Compound  Symmetry  Case  Theory  Largest long-lived local moment of the paramagnet along a single axis from dynamical mean-field theory [μB]  Largest DMFT instantaneous local moment m_inst along the spin quantisation axis [μB]
Mn5O8  #166  double counting: following, kelvin: 600  PBEsol+DMFT at 600 K, paramagnetic  4.8  4.81
La3CoO6  #36  double counting: following, kelvin: 600  PBEsol+DMFT at 600 K, paramagnetic  3.7  3.70
Ba2NiIrO6  #225  double counting: following, kelvin: 600  PBEsol+DMFT at 600 K, paramagnetic  1.8  1.88
Ca2CuO3 (dicalcium cuprate)  #47  u: 10.3, double counting: following, kelvin: 600  PBEsol+DMFT at 600 K with U = 10.3 eV, paramagnetic  0.8  0.91
CrRuBr6  R3  double counting: following, kelvin: 600  PBEsol+DMFT at 600 K, paramagnetic  3.2  3.37
NaMnF5  C2/m  double counting: following, kelvin: 600  PBEsol+DMFT at 600 K, paramagnetic  2.9  3.09
Sr3Fe2O5F2  I4/mmm  double counting: following, kelvin: 600  PBEsol+DMFT at 600 K, paramagnetic  4.6  4.67
LuCr(BO3)2  R-3  double counting: following, kelvin: 600  PBEsol+DMFT at 600 K, paramagnetic  3.0  3.10
pyrophanite (manganese metatitanate)  #148  double counting: following, kelvin: 600  PBEsol+DMFT at 600 K, paramagnetic  4.8  4.84
Co2TiI7  #12  double counting: following, kelvin: 600  PBEsol+DMFT at 600 K, paramagnetic  2.9  2.95
La2NiAlO6  #12  double counting: following, kelvin: 600  PBEsol+DMFT at 600 K, paramagnetic  1.0  1.34
Ca2HfMoO6  #14  double counting: fixed, kelvin: 1200  PBEsol+DMFT at 1200 K with a fixed double counting, paramagnetic  1.7  2.11